Calculations on the second intermediate in the aqueous cleavage of the Si-O bond of Si(OH)3-OSn(OH)3 (a cluster model of a silicate of Sn) by water (helped by H3PO4) (3 further explicit waters, etchant at 1 mol/L, associative path; at this point: adduct) with B3LYP-D4/C-PCM yield a Si-O distance (bond to the leaving group) of 1.680 Å.
With one-shot HSE06 on r²SCAN+rVV10 orbitals and geometries, we obtain for a free-standing (111) film of 5 cation layers cut from polar orthorhombic (Pca21) HfO2 (polar axis c, with 2 H2O taken up on each face and 1 × (H⁺ taken off on the positive face and H⁺ added on the negative face) per 45 Å² cell) (remark: not checked against measurements; sensitive to the arrangement of H; the k-mesh can miss a band edge) an electron affinity (from the bulk band edge, polarization's positive face) of 0.70 eV and an electron affinity (from the bulk band edge, polarization's negative face) of 1.03 eV.
With a collision-limit estimate on PBE0-D3(BJ), we obtain for the gas-phase reaction ScCp2(OtBu) → ScCp2 + OtBu (remark: not checked against measurements) a log10 of an upper bound on the high-pressure rate constant in s⁻¹ (200 °C) of -27.0, a log10 of an upper bound on the high-pressure rate constant in s⁻¹ (300 °C) of -18.8 and a log10 of an upper bound on the high-pressure rate constant in s⁻¹ (400 °C) of -13.1.
With r²SCAN+rVV10, we obtain for the reaction HBr(g) → HBr(surface, split or whole) on initially bare C-type (bixbyite) In₂O₃(111) after HBr adsorption to a surface coverage of 0.6 per square nanometer (cell area 1.78 nm²) (remark: not checked against measurements) a mean reaction energy (from zero up to this coverage) of -3.05 eV.
With optB88-vdW//rev-vdW-DF2, we obtain for scission of HCO* into CH* and O* on the (100) face of the δ phase of Ni₂Si terminated by Ni (axes b < a < c) (remark: the same calculation in rev-vdW-DF2 missed its lab check) an activation barrier from the adsorbed reactant of 1.07 eV.
Calculations on an N atom (in NH3, which has no bond to the surface; bonded to 3 H; accepting an H bond from O) of reacted NH2 (turned into NH3 (with H from the slab, with no bond to the surface)) on (111) surface of TiN with a full oxygen overlayer where the next nitrogen layer would lie and hydrogen on every third oxygen atom (adsorbate coverage of 1.08 per nm²) with r²SCAN ΔSCF on r²SCAN+rVV10 geometries (remark: its lab check passed, but had no case like this; an idealized termination; other products may be lower; a charge-transfer final state, so the main line may lie higher) yield a core-level N 1s binding energy (from the Fermi level, calibrated to one measured line) of 400.84 eV, a core-level N 1s binding-energy shift (relative to the substrate's own line) of 3.62 eV and a final-state (screening) part of the N 1s shift (relative to the substrate's own line) of 3.04 eV.
Calculations on polar orthorhombic (Pca21) ZrO2 with Ta on 12.5% of the cation sites and N on 6.25% of the anion sites (stress-free, one quasi-random Zr28Ta4O60N4 cell, uniform polarization reversal through the tetragonal structure) with r²SCAN+rVV10 yield a mean travel of the anions relative to the cations of 0.571 Å and an effective charge of an anion over its travel of -1.98 e.
With optB88-vdW//rev-vdW-DF2, we obtain for SiCl₂I(a) → SiCl₂(a) + I(a) on the Si-terminated (111) face of TiSi₂, Strukturbericht C54 (remark: not checked against measurements) a reaction energy (each species adsorbed separately) of -0.12 eV.
Calculations on black P (space group Cmce) with rev-vdW-DF2 yield a highest phonon frequency, without LO-TO splitting of 451 cm-1, a zero-point energy of 0.051 eV/atom and a vibrational entropy at 298 K per mole of formula units of 23.5 J/(mol K).
With r²SCAN+rVV10, we obtain for tetragonal (P42/nmc) Hf0.5Zr0.5O2 with Ta on 6.25% of the cation sites and N on 3.12% of the anion sites (stress-free, one quasi-random Hf15Zr15Ta2O62N2 cell) a density of 8.432 g/cm³.
Calculations on CH₃CH(CH₃)CH(CH₃)CH₃ adsorbed on the Ru(101̄5) surface with rev-vdW-DF2 (remark: this method missed its lab check) yield an adsorption energy (negative if bound) of -0.91 eV and a formation energy (against CH4(g) and H2(g)) of 2.26 eV.
Calculations on CH3O adsorbed on Si-terminated tetragonal WSi2(112) with rev-vdW-DF2 (remark: this method missed its lab check) yield a formation energy (against CH4(g), H2O(g) and H2(g)) of -0.39 eV.
With DFT-r2SCAN, we obtain for SiGe (space group F-43m) doped with 3.7×10²⁰ cm⁻³ In occupying 1.56% of the Si sublattice (neutral dopants arranged periodically in an ordered alloy, fixed undoped r2SCAN cell, without spin-orbit interaction) (remark: not checked against measurements) an energy of the conduction valley at L relative to the band edge (undoped host) of 0.421 eV and a change on doping in the energy of the conduction valley at L relative to the band edge of -0.003 eV.
Calculations on one Rh atom on free-standing monolayer 1H-MoS2 with a 21.8° tilt boundary of pentagons and heptagons, with Mo-Mo bonds with RPBE on r²SCAN+rVV10 geometries (remark: not checked against measurements; leaving the opening costs more) yield a barrier to pass through the sheet from where it lands of 1.60 eV.
Calculations on a freestanding (011)-oriented monoclinic ZrO₂ (P21/c) thin film with a thickness of 8 cation layers (double-sided H₂O adsorption, 5 per side per 38 Å² cell) with r²SCAN+rVV10 (remark: not checked against measurements) yield an energy relative to the bulk monoclinic (P21/c) phase and free H2O at 0 K of -250.6 meV per cation.
With transition-state theory with Eckart tunneling on PW6B95-D3(BJ)//ωB97X-D3(BJ), we obtain for the gas-phase silylation Si(CH3)3(N(CH3)2) + SiH4 → CH3N(CH3)Si(CH3)2SiH3 + CH4 (remark: not checked against measurements) a log10 of the rate constant in cm³ molecule⁻¹ s⁻¹ (100 °C, high-pressure limit) of -54.8, a log10 of the rate constant in cm³ molecule⁻¹ s⁻¹ (200 °C, high-pressure limit) of -46.1, a log10 of the rate constant in cm³ molecule⁻¹ s⁻¹ (300 °C, high-pressure limit) of -40.4 and a log10 of the rate constant in cm³ molecule⁻¹ s⁻¹ (400 °C, high-pressure limit) of -36.4.
Calculations on the reaction HCl* → Cl* + H* on Ni/Si-terminated NiSi(111) precovered with 3.5 Cl per nm² (A = 1.16 nm²) with r²SCAN+rVV10//rev-vdW-DF2 (remark: the same calculation in rev-vdW-DF2 missed its lab check on clean surfaces' barriers; the layer rearranges into a higher form than its reference, and a lower one may exist) yield a reverse activation barrier from the separately adsorbed products of 1.45 eV.
Calculations on a reaction intermediate of TaCl₅ + AlI₃ → TaCl₄I + AlClI₂ (ligand exchange, gas phase) (spin multiplicity 1, containing both the breaking and the forming bonds) with ωB97M-V//ωB97X-D3(BJ) (remark: not checked against measurements) yield an enthalpy at 298 K relative to the separated reactants of -86.3 kJ/mol.
Calculations on the POI + O⁺ + 2e⁻ channel in the electron ionization of gas-phase PO₂I with r²SCAN-D4//ωB97X-D3(BJ) (remark: not checked against measurements) yield a thermochemical threshold energy at 0 K of 18.83 eV.
With HISS, we obtain for O-vacancy defect near the interface of an amorphous HfO₂ film on amorphous Al₂O₃ (5.0 Å into the amorphous Al2O3 from interface 1, total charge +1, reaction: H in the O vacancy → the vacancy + H on a nearby anion) (remark: one path at one site in one model; not checked against measurements) a forward barrier of 3.13 eV.
With RPBE, we obtain for substitutional S on Ru sites at the RuAl(110)/TiN(111) interface (N-terminated TiN) (one impurity atom per 1.64 nm², near-coincidence match of 13:21 surface cells, in-plane rotation 11.3°, misfit accommodated by straining TiN 1.7% and -1.2%) (remark: the same calculation in r2SCAN missed its lab check; an idealized interface, with no sites tried inside the TiN) a Rice-Wang change in the work of separation per solute atom (negative if embrittling) (solute on the RuAl fracture surface) of -1.25 eV.
Calculations on a Zn atom (bonded to 4 O and 1 H; to 4 O without the defect; 1.88 Å from the defect) at interstitial H (charge -1; as H on metal; nearest metals Zn at 1.7 Å, Zn at 1.9 Å, Zn at 2.1 Å, Ga at 2.7 Å and Zn at 2.7 Å) in low-density a-InGaZnO₄ model with ρ = 5.53 g·cm⁻³ with DFT-r2SCAN (remark: such values missed their lab check; a learned potential made the glass; usually not the lowest form at this charge) yield a quadrupole coupling C_Q of ⁶⁷Zn of -19.6 MHz and a field-gradient asymmetry η of 0.21.
With ωB97M-V/SMD//B3LYP-D4, we obtain for the first transition state in the aqueous cleavage of the Si-O bond of Si(OSiH3)2(CH3)-OSiH3 (a cluster model of a low-k organosilicate) by water (helped by F⁻) (3 further explicit waters, etchant at 1 mol/L, associative path; at this point: Si-O forms) a Si-O Wiberg bond order (bond to the leaving group) of 0.70, an intrinsic atomic orbital charge on the central Si of 1.77 e, an intrinsic atomic orbital charge on the leaving O of -1.01 e and a Si-O Wiberg bond order (forming bond) of 0.25.
Calculations on an In atom (neighbours O at 2.05, 2.11, 2.16 and 2.19 Å; H at 1.87 Å; nearest metal Zn at 3.07 Å; 1.87 Å from the defect) at an O vacancy holding two H (charge 0; as two H on metals; the missing O was bonded to 3 In and 1 Ga; nearest metals Ga at 1.9 Å, In at 2.3 Å, In at 2.6 Å, In at 2.6 Å and Ga at 3.3 Å) in amorphous In-Ga-Zn oxide (In:Ga:Zn = 2:1:2) with LAK on r²SCAN geometries (remark: such values missed their lab check, which had only other elements; a learned potential made the glass) yield a quadrupole coupling C_Q of ¹¹⁵In of 227 MHz and a field-gradient asymmetry η of 0.56.